With r²SCAN, we obtain for Li9Bi2Sb (space group Immm) an average distance between Sb and its 8 nearest neighbours of 2.846 Å.